Computed values

Q: What does GGA-PBEsol give for Si₄TiZr in F222?
A: The a is 4.922 Å, the length of lattice vector b is 8.418 Å, the lattice parameter c is 8.726 Å, the density ρ is 4.618 g/cc, the average nearest-neighbor distance ⟨dNN⟩ is 2.587 Å and the shortest Si nearest-neighbour distance is 2.571 Å.

Task: estimate the GGA-PBE result for CGe₂Sn in P6̄m2.
Answer: a 3.824 Å, lattice parameter c 12.70 Å, density ρ 5.699 g/cc and average nearest-neighbor distance ⟨dNN⟩ 2.184 Å

Task: estimate the r²SCAN result for GeSiO4 in Imm2 (at 2.5 GPa).
Answer: effective mass of electrons 0.60 m0

Task: estimate the GGA-PBE result for CdO₂Sn in P4/nmm.
Answer: heat of formation -0.97 eV atom⁻¹

Q: What does r²SCAN give for GaInO₆Sc₂ in R3?
A: The lowest q = 0 optical phonon frequency ν_opt (minus sign if imaginary) is 154.4 cm-1, the mean electronic dielectric constant ε∞ is 4.321, the directionally averaged long-wavelength refractive index is 2.079 and the refractive index difference ne − no is -0.053.

Q: What does GGA-PBEsol give for GeSe₆SiSn in P2 (-0.8% biaxial strain in the (100) plane)?
A: The V/N is 35.1 Å^3/atom.

Q: What does GGA-PBE give for Hf₂N₅Ti₂V in R3̄m (-4.5% uniaxial strain along [11-20])?
A: The lattice parameter c is 38.04 Å, the density ρ is 9.482 g/cc, the average nearest-neighbor distance ⟨dNN⟩ is 2.134 Å, the shortest N nearest-neighbour distance is 2.084 Å, the distance from N to its farthest first-shell neighbor is 2.240 Å and the ⟨ε⊥⟩ is 1.167 %.

Task: estimate the MACE-MPA-0 (machine-learned potential) result for Sr3HfTi2O9 in P4/mmm.
Answer: heat of formation -3.36 eV atom⁻¹